Within HSE, a substitutional Si impurity at the As site in AsNbO$_{4}$ in P-1 (substituted fraction x = 1/6) (remark: doubtful: it includes the strain energy of another functional's geometry) is found to have a substitution energy of -1.40 eV.

Within optB88-vdW, a substitutional Zn impurity at the Si site in Ir$_{3}$Si in I4/mcm (substituted fraction x = 1/8) is found to have a N(E) within ~0.4 eV of E$_{F}$ of 0.675 states/eV per atom.

Within r²SCAN, the (010) surface of HfCrSi in Pnma (5.1 Å film) (remark: doubtful) is found to have a total magnetic moment per atom of 0.60 μB per atom.

Within GGA-PBEsol, Ca$_{4}$Au$_{2}$Ge in R-3m is found to have a formation enthalpy of -0.65 eV per atom.

A neutral Cr-on-Cu antisite in CuCrS2 in R3m (28-atom cell, from the pure elements) was studied in GGA-PBEsol, where its ΔE$_{f}$ equals 0.74 eV.

Within GGA-PBEsol, the L10 CoNi(110) surface (film 6.9 angstroms in thickness) is found to have a surface energy γ of 2.80 J/m².

Within HSE06+D3(BJ), a sheet of NbSn2S6 in C2/m (1 layer) (remark: doubtful: it includes the strain energy of another functional's geometry) is found to have a formation enthalpy of -0.62 eV per atom.

the LaAuAs(11-20) surface in P6$_{3}$/mmc (film 6.6 angstroms in thickness) was studied in r²SCAN, where its work function equals 3.63 eV.

A substitutional Bi impurity at the Se site (site 1 of 3) in Be$_{2}$Zn$_{5}$S$_{4}$Se$_{3}$ in R3m (substituted fraction x = 1/9) was studied in optPBE-vdW (remark: doubtful: it includes the strain energy of another functional's geometry), where its substitution energy equals 3.32 eV.

Within GGA-PBEsol, a neutral O monovacancy (site 2 of 2) in LiRuO$_{3}$ in C2/m (30-site supercell, all Δμ = 0 relative to the elemental phases) is found to have a ΔE$_{f}$ of 2.60 eV.

A neutral Pd monovacancy (site 1 of 2) in PtPd$_{2}$Te$_{3}$Se$_{3}$ in P3m1 (supercell size: 36 atoms) was studied in r²SCAN, where its mean radial displacement of the defect's first coordination shell (positive outward) equals 0.079 Å and its max. displacement of host atoms equals 0.248 Å.

Within r2SCAN+D3(BJ)+SOC, Bi$_{2}$Sb$_{2}$S$_{3}$Se$_{3}$ in Pmc2$_{1}$ is found to have a computed band gap of 0.90 eV.